DFT results

- Ni2Te3O8 (100) surface [C2/c]: r2SCAN+U surface energy 0.52 J/m2